Calculated properties

According to r2SCAN+rVV10, the perovskite compound BaZrO3 ((111) film, -2% epitaxial strain, P-1 structure) (remark: not checked against measurements; its symmetry isn't settled) has a VBM O fraction of 0.99, a Zr contribution to the conduction band minimum of 0.87, a Ba contribution to the conduction band minimum of 0.08 and an O contribution to the conduction band minimum of 0.05.

At the r2SCAN+rVV10 level, rutile TiO2 ((111) film at +3% biaxial strain, space group Cc) (remark: not checked against measurements) shows a VBM O fraction of 0.96, a Ti contribution to the conduction band minimum of 0.95 and an O contribution to the conduction band minimum of 0.05.

According to r2SCAN+rVV10, the perovskite compound SrZrO3 (fully relaxed, space group Pnma) (remark: not checked against measurements) has a VBM O fraction of 0.95, a Zr contribution to the conduction band minimum of 0.85, a Sr contribution to the conduction band minimum of 0.08 and an O contribution to the conduction band minimum of 0.07.

At the r2SCAN+rVV10 level, Zr-substituted perovskite BaTiO3 (1 Zr on Ti sites per 8 formula units) (sp. gr. R3m, zero applied stress) (remark: not checked against measurements) shows a VBM O fraction of 0.99, a Ti contribution to the conduction band minimum of 0.86 and an O contribution to the conduction band minimum of 0.10.

According to r2SCAN+rVV10, Ba-substituted perovskite SrTiO3 (1 Ba on Sr sites per 4 formula units) (film orientation: (110), biaxial strain: +2%, SG: Pm) (remark: not checked against measurements; for one orientation of the dopants) has a VBM O fraction of 0.99, a Ti contribution to the conduction band minimum of 0.91 and an O contribution to the conduction band minimum of 0.07.

At the r2SCAN+rVV10 level, oxygen-deficient Ga-doped rutile TiO2 (2 Ti-site Ga and 1 O vacancy in 8 f.u.) (lowest-energy config. found, fully strained (101) epi film on RuO2, SG P1) (remark: not checked against measurements; for one orientation of the dopants) shows a VBM O fraction of 0.99, a Ti contribution to the conduction band minimum of 0.87, an O contribution to the conduction band minimum of 0.07 and a Ga contribution to the conduction band minimum of 0.05.

At the r2SCAN+rVV10 level, Hf-substituted perovskite SrTiO3 (1 Hf on Ti sites per 4 formula units) ((001) epitaxial film at a biaxial misfit strain of +2%, P1 phase) (remark: not checked against measurements; for one orientation of the dopants) shows a VBM O fraction of 0.97, a Ti contribution to the conduction band minimum of 0.84, a Hf contribution to the conduction band minimum of 0.07 and an O contribution to the conduction band minimum of 0.06.

According to r2SCAN+rVV10, a perovskite superlattice with SrTiO3 and SrSnO3 layered parallel to the (111) plane (unstressed stack of alternating 2- and 2-cation-plane slabs, Pc) (remark: not checked against measurements) has a VBM O fraction of 0.96, a Ti contribution to the conduction band minimum of 0.87 and an O contribution to the conduction band minimum of 0.08.

At the r2SCAN+rVV10 level, rutile TiO2 codoped with 2 La_Ti and 2 F_O per 8 f.u. (most stable of the configurations tested, unstressed, P1 space group) (remark: not checked against measurements; the rutile cell is partly reconstructed) shows a VBM O fraction of 0.94, a Ti contribution to the conduction band minimum of 0.91 and an O contribution to the conduction band minimum of 0.07.

At the r2SCAN+rVV10 level, a coherent rutile TiO2/GeO2 multilayer with periodic (110) stacking (2 and 1 cation planes in turn, stress-free, space group Cmmm) (remark: not checked against measurements) shows a VBM O fraction of 0.99, a Ti contribution to the conduction band minimum of 0.83, a Ge contribution to the conduction band minimum of 0.09 and an O contribution to the conduction band minimum of 0.08.

According to r2SCAN+rVV10, oxygen-deficient Y-doped rutile TiO2 (2 Ti-site Y and 1 O vacancy in 8 f.u.) (0% biaxially strained (110) film, most stable arrangement identified, orthorhombic Imm2) (remark: not checked against measurements; for one orientation of the dopants) has a VBM O fraction of 0.99, a Ti contribution to the conduction band minimum of 0.93 and an O contribution to the conduction band minimum of 0.06.

According to r2SCAN+rVV10, Ba-substituted perovskite SrTiO3 (4 Ba on Sr sites per 8 formula units) (one quasi-random cell, (001) film clamped to the lattice of LaNiO3, space group P42mc) (remark: not checked against measurements; functionals give different forms of the perovskite cell; for one orientation of the dopants) has a VBM O fraction of 0.99 and a Ti contribution to the conduction band minimum of 0.96.

According to r2SCAN+rVV10, (Y, Al) co-substituted perovskite CaTiO3 (4 Y on Ca sites and 4 Al on Ti sites per 8 formula units) (one quasirandom arrangement, vanishing stress tensor, sp. gr. P1) (remark: not checked against measurements) has a VBM O fraction of 0.93, a Ti contribution to the conduction band minimum of 0.88 and an O contribution to the conduction band minimum of 0.10.

At the r2SCAN+rVV10 level, the 8-formula-unit perovskite SrHfO3 cell containing 1 Al in place of Hf and 1 H on interstitial sites (most stable of the configurations tested, unstressed, P1 space group) (remark: not checked against measurements) shows a VBM O fraction of 0.96, a Hf contribution to the conduction band minimum of 0.79, a Sr contribution to the conduction band minimum of 0.13 and an O contribution to the conduction band minimum of 0.08.

At the r2SCAN+rVV10 level, rutile-structured TiO2 with Ti-site co-substitution of 1 Y and 1 V per 8-f.u. supercell (minimum-energy configuration among those examined, no residual stress, sp. gr. Cm) (remark: not checked against measurements; functionals give different forms of the rutile cell) shows a VBM O fraction of 0.98, a Ti contribution to the conduction band minimum of 0.48, a V contribution to the conduction band minimum of 0.41 and an O contribution to the conduction band minimum of 0.09.

According to r2SCAN+rVV10, oxygen-deficient Mg-doped rutile TiO2 (1 Ti-site Mg and 1 O vacancy in 8 f.u.) (minimum-energy configuration among those examined, no residual stress, sp. gr. Cm) (remark: not checked against measurements) has a VBM O fraction of 0.97, a Ti contribution to the conduction band minimum of 0.94 and an O contribution to the conduction band minimum of 0.06.

According to r2SCAN+rVV10, the RP-type layered perovskite Ca3Hf2O7 ((001) film at -2% biaxial strain, space group Cmc21) (remark: not checked against measurements) has a VBM O fraction of 0.93, a VBM Hf fraction of 0.05, a Hf contribution to the conduction band minimum of 0.70, a Ca contribution to the conduction band minimum of 0.22 and an O contribution to the conduction band minimum of 0.08.

At the r2SCAN+rVV10 level, anatase TiO2 with 4 Al for Ti and 4 Ta for Ti in 8 formula units (lowest arrangement found, stress-free, space group P2/c) (remark: not checked against measurements) shows a VBM O fraction of 0.98, a Ta contribution to the conduction band minimum of 0.85, an O contribution to the conduction band minimum of 0.09 and an Al contribution to the conduction band minimum of 0.07.

According to r2SCAN+rVV10, MgO (rock salt) ((111) film, +2% epitaxial strain, R-3m structure) (remark: not checked against measurements) has a VBM O fraction of 0.98, an O contribution to the conduction band minimum of 0.51 and a Mg contribution to the conduction band minimum of 0.49.

According to r2SCAN+rVV10, perovskite SrTiO3 with 3 Ba for Sr in 4 formula units (lowest arrangement found, (111) film at 0% biaxial strain, space group Pm) (remark: not checked against measurements; for one orientation of the dopants) has a VBM O fraction of 0.99, a Ti contribution to the conduction band minimum of 0.91 and an O contribution to the conduction band minimum of 0.08.

According to r2SCAN+rVV10, anatase TiO2 with 2 Al for Ti and 1 O vacancy in 8 formula units (lowest arrangement found, (001) film at -2% biaxial strain, space group P1) (remark: not checked against measurements; the anatase cell is partly reconstructed; functionals give different forms of the anatase cell) has a VBM O fraction of 0.95 and a Ti contribution to the conduction band minimum of 0.96.

At the r2SCAN+rVV10 level, the 8-formula-unit perovskite CaTiO3 cell containing 1 Y in place of Ti and 1 H on interstitial sites (most stable of the configurations tested, unstressed, P1 space group) (remark: not checked against measurements) shows a VBM O fraction of 0.88, a VBM Y fraction of 0.06, a Ti contribution to the conduction band minimum of 0.93 and an O contribution to the conduction band minimum of 0.06.

According to r2SCAN+rVV10, oxygen-deficient Ga-doped rutile TiO2 (2 Ti-site Ga and 1 O vacancy in 8 f.u.) (lowest-energy config. found, fully strained (101) epi film on MoO2, SG P1) (remark: not checked against measurements; for one orientation of the dopants) has a VBM O fraction of 0.97, a Ti contribution to the conduction band minimum of 0.87, an O contribution to the conduction band minimum of 0.07 and a Ga contribution to the conduction band minimum of 0.06.

According to r2SCAN+rVV10, the RP-type layered perovskite Ca2HfO4 ((001)-oriented film, 0% in-plane biaxial strain, Pbca phase) (remark: not checked against measurements) has a VBM O fraction of 0.93, a VBM Ca fraction of 0.05, a Hf contribution to the conduction band minimum of 0.74, a Ca contribution to the conduction band minimum of 0.21 and an O contribution to the conduction band minimum of 0.05.

According to r2SCAN+rVV10, a coherent rutile TiO2/ZrO2 multilayer with periodic (110) stacking ((m, n) = (2, 1) cation layers, stress σ = 0, space group P-1) (remark: not checked against measurements; the rutile cell can't hold a distortion that may lower it) has a VBM O fraction of 0.99, a Ti contribution to the conduction band minimum of 0.92 and an O contribution to the conduction band minimum of 0.05.

At the r2SCAN+rVV10 level, perovskite-type CaTiO3 co-doped on the Ti sublattice with 1 Y and 1 Nb per 8 formula units (most stable of the configurations tested, unstressed, P1 space group) (remark: not checked against measurements) shows a VBM O fraction of 0.89, a VBM Y fraction of 0.06, a Ti contribution to the conduction band minimum of 0.77, a Nb contribution to the conduction band minimum of 0.16 and an O contribution to the conduction band minimum of 0.05.

According to r2SCAN+rVV10, perovskite-type SrTiO3 with 2 Ta on the Ti sublattice and 1 vacancy on the Sr sublattice per 4 formula units (most stable of the configurations tested, unstressed, C2 space group) (remark: not checked against measurements; its symmetry isn't settled) has a VBM O fraction of 0.98, a Ti contribution to the conduction band minimum of 0.64 and a Ta contribution to the conduction band minimum of 0.29.

At the r2SCAN+rVV10 level, (Y, F) co-doped anatase TiO2 (1 Y_Ti + 1 F_O in 16 f.u.) (unstressed, most stable arrangement identified, Pm space group) (remark: not checked against measurements) shows a VBM O fraction of 0.96 and a Ti contribution to the conduction band minimum of 0.97.

At the r2SCAN+rVV10 level, the rutile polymorph of TiO2 ((101) epilayer at 25% of the lattice-matching strain for MoO2, SG P1) (remark: not checked against measurements; its symmetry isn't settled) shows a VBM O fraction of 0.96 and a Ti contribution to the conduction band minimum of 0.96.

At the r2SCAN+rVV10 level, anatase TiO2 with 2 Ca for Ti and 2 O vacancies in 8 formula units (lowest arrangement found, stress-free, space group P-1) (remark: not checked against measurements; the anatase cell is probably only metastable; the anatase cell is partly reconstructed) shows a VBM O fraction of 0.91, a VBM Ti fraction of 0.06 and a Ti contribution to the conduction band minimum of 0.97.

At the r2SCAN+rVV10 level, an anatase-phase TiO2/HfO2 superlattice with (001) interfaces (alternating 1 and 1 cation planes, zero stress, space group C2) (remark: not checked against measurements) shows a VBM O fraction of 0.97, a Ti contribution to the conduction band minimum of 0.92 and an O contribution to the conduction band minimum of 0.05.

At the r2SCAN+rVV10 level, perovskite-type SrHfO3 with 2 Al on the Hf sublattice and 1 vacancy on the O sublattice per 8 formula units (lowest arrangement found, stress-free, space group Amm2) (remark: not checked against measurements) shows a VBM O fraction of 0.97, an O contribution to the conduction band minimum of 0.35, a Sr contribution to the conduction band minimum of 0.34, a Hf contribution to the conduction band minimum of 0.23 and an Al contribution to the conduction band minimum of 0.08.